{"formula": "NiAg₃", "sg": "P6₃/mmc, No. 194", "xc": "DFT-PBEsol", "DOS within ~0.2 eV of EF [states/eV per atom]": 0.509}
{"formula": "Tl5AuO2Se", "sg": "P4/mmm", "xc": "SCAN+rVV10", "DOS within ~0.2 eV of EF [states/eV per atom]": 0.214}
{"formula": "Sr₆ZnGa", "sg": "Cmmm, No. 65", "xc": "BEEF-vdW", "DOS within ~0.2 eV of EF [states/eV per atom]": 0.864}
{"formula": "GdAgGe", "sg": "P6₃/mmc, No. 194", "xc": "DFT-PBEsol", "DOS within ~0.2 eV of EF [states/eV per atom]": 0.256, "spin polarisation in the vicinity of the Fermi level [%]": 28.73, "largest local magnetic moment (spin contribution) [Bohr magnetons]": 6.801}
{"formula": "BaRu₂Ge₂", "sg": "Fddd, No. 70", "case": "under biaxial strain of -1.5% in the (010) plane", "xc": "DFT-r2SCAN", "DOS within ~0.2 eV of EF [states/eV per atom]": 0.270, "strain-induced change in total energy [meV per atom]": 5.864, "mean in-plane stress (negative in compression) [GPa]": -2.852}
{"formula": "Co₂Pt₂PdNi", "sg": "P4mm, No. 99", "case": "under biaxial strain of +0.75% in the (001) plane", "xc": "AM05", "DOS within ~0.2 eV of EF [states/eV per atom]": 1.154, "spin polarisation in the vicinity of the Fermi level [%]": -63.17, "largest local magnetic moment (spin contribution) [Bohr magnetons]": 1.879}
{"formula": "TaTi3C2Al2", "sg": "Pmm2", "case": "on the lattice of TaTi3C2Si2", "xc": "DFT-PBEsol", "DOS within ~0.2 eV of EF [states/eV per atom]": 0.801}
{"formula": "ZnSb₂", "sg": "P3̄m1, No. 164", "case": "lattice fixed to that of CdSb₂", "xc": "HSEsol", "DOS within ~0.2 eV of EF [states/eV per atom]": 0.350, "average electron speed at the Fermi level [10⁵ m/s]": 9.346}
{"formula": "BaLi₂Si", "sg": "P6₃/mmc, No. 194", "xc": "DFT-r2SCAN", "DOS within ~0.2 eV of EF [states/eV per atom]": 0.192}
{"formula": "CoCu₃Al₆", "sg": "P3m1, No. 156", "xc": "DFT-r2SCAN", "DOS within ~0.2 eV of EF [states/eV per atom]": 0.172, "arithmetic mean of the Voigt and Reuss shear moduli [GPa]": 90.54, "isotropic Young's modulus in the Voigt–Reuss–Hill (VRH) scheme [GPa]": 219.5, "c11 [GPa]": 241.9, "c12 [GPa]": 81.44, "c13 [GPa]": 48.49}
{"formula": "Zr2NbCo2", "sg": "Immm", "xc": "BEEF-vdW", "DOS within ~0.2 eV of EF [states/eV per atom]": 0.982}
{"formula": "LuYTl6", "sg": "P4/mmm", "xc": "DFT (LDA)", "DOS within ~0.2 eV of EF [states/eV per atom]": 0.486}
{"formula": "Ti4PbSb", "sg": "P-6m2", "xc": "DFT-r2SCAN", "DOS within ~0.2 eV of EF [states/eV per atom]": 1.099}
{"formula": "Mn₈Sn", "sg": "I4/mmm, No. 139", "case": "-1% uniaxial deformation along [001]", "xc": "DFT-PBEsol", "DOS within ~0.2 eV of EF [states/eV per atom]": 1.137, "strain-induced change in total energy [meV per atom]": 0.726, "uniaxial tensile stress (negative in compression) [GPa]": -2.035}
{"formula": "SmPd₃B", "sg": "Pm3̄m, No. 221", "xc": "DFT-PBEsol", "DOS within ~0.2 eV of EF [states/eV per atom]": 3.631, "spin polarisation in the vicinity of the Fermi level [%]": 78.76, "c11 [GPa]": 203.9, "c12 [GPa]": 112.4, "c44 [GPa]": -10.49, "largest local magnetic moment (spin contribution) [Bohr magnetons]": 5.375}
{"formula": "PtAgRu₆", "sg": "P2/m, No. 10", "xc": "AM05", "DOS within ~0.2 eV of EF [states/eV per atom]": 0.920}